DFT results

[r²SCAN] tetragonal As4Ir3RhSr2 (No. 115): mean atomic volume = 18.8 Å3/atom
[r2SCAN+rVV10] orthorhombic Cs2LiSb2Ti (No. 72): 5p-projected electron count per Cs site in the occupied bands = 5.9, band center ε_5p − E_VBM of occupied Cs states = -9.85 eV, 3d-projected electron count per Ti site in the occupied bands = 2.8, band center ε_3d − E_VBM of occupied Ti states = -1.08 eV, 5s-projected electron count per Sb site in the occupied bands = 1.7, band center ε_5s − E_VBM of occupied Sb states = -8.41 eV
[HSE] tetragonal CaFeNa2O4 (No. 82): computed minimum direct energy gap = 3.14 eV
[r2SCAN+rVV10] trigonal CeCl6NaTl (No. 163): dNN(Ce–Cl) = 2.63 angstrom, dNN(Na–Cl) = 2.77 angstrom, dNN(Tl–Cl) = 3.13 angstrom
[r²SCAN] rhombohedral As2CaTi (No. 166): bulk resistivity times mean free path along the axis where the product is largest = 54.0 ×10⁻¹⁶ Ω m²
[r2SCAN+U+rVV10] tetragonal Cl6Cs2CuZn (No. 139): magnitude of e²qQ/h at the Cu site = 62.9 MHz, highest Cu NQR frequency = 31.4 MHz, EFG Vzz (Zn) = -11.6 ×10²¹ V/m², Zn quadrupolar asymmetry parameter ηQ = 0.00, magnitude of e²qQ/h at the Zn site = 34.3 MHz, highest Zn NQR frequency = 10.3 MHz
[r²SCAN] trigonal Mo4Nb3Ta2 (No. 164): ε1 at 633 nm = -1.8, absorptive part ε2 of the complex permittivity for 633 nm light = 26
[r²SCAN] tetragonal Co3CuPt4 (No. 123): compression modulus = 225 GPa